Calculated properties

Q: What does B2GP-PLYP-D3(BJ)//ωB97X-D3(BJ) give for gaseous Sb(NEtMe)2(OH) (name: bis(ethylmethylamido)(hydroxo)antimony) (remark: not checked against measurements)?
A: The vertical ionization energy is 7.81 eV and the AIE is 7.14 eV.

Q: What does ωB97M-V//ωB97X-D3(BJ) give for gaseous P(NH2)(NHtBu)2 (name: aminobis(tert-butylamino)phosphine) (remark: not checked against measurements)?
A: The vertical ionization energy is 7.89 eV and the AIE is 6.84 eV.

Task: estimate the B2GP-PLYP-D3(BJ)//ωB97X-D3(BJ) result for gaseous MoCl(NCMe)2 (name: bis(acetonitrile)chloromolybdenum) (remark: not checked against measurements).
Answer: vertical ionization energy 7.64 eV, adiabatic ionization energy (AIE) including structural rearrangement of the cation 6.84 eV, VEA 1.01 eV and VDE of the anion 1.80 eV

Task: estimate the B2GP-PLYP-D3(BJ)//ωB97X-D3(BJ) result for gaseous MgCp(SiMe3) (name: (cyclopentadienyl)(trimethylsilyl)magnesium) (remark: not checked against measurements).
Answer: vertical ionization energy 7.86 eV and AIE 7.17 eV

Task: estimate the r²SCAN-D4//ωB97X-D3(BJ) result for gaseous Zr(OMe)4(OMe2) (name: (dimethyl ether)tetramethoxozirconium) (remark: not checked against measurements).
Answer: vertical ionization energy 8.21 eV, AIE 7.83 eV, adiabatic electron affinity (AEA) with the anion as a loose complex of fragments 1.27 eV and VDE of the anion (dissociated into weakly bound fragments) 2.82 eV

Task: estimate the CCSD(T)//ωB97X-D3(BJ) result for gaseous Hf(NMe2)(OH)3 (name: (dimethylamido)trihydroxohafnium) (remark: not checked against measurements).
Answer: vertical ionization energy 8.11 eV and AIE 7.51 eV

Task: estimate the ωB97M-V//ωB97X-D3(BJ) result for gaseous PCl2(hmds) (name: (bis(trimethylsilyl)amino)dichlorophosphine) (remark: not checked against measurements).
Answer: vertical ionization energy 9.10 eV, AIE 8.21 eV, EA (adiabatic) 1.10 eV and VDE of the anion 3.38 eV

Task: estimate the PBE0-D3(BJ)//ωB97X-D3(BJ) result for gaseous MnCp(CO)2(N2) (name: dicarbonyl(cyclopentadienyl)(dinitrogen)manganese) (remark: not checked against measurements).
Answer: vertical ionization energy 7.41 eV and VDE of the anion (dissociated into weakly bound fragments) 1.64 eV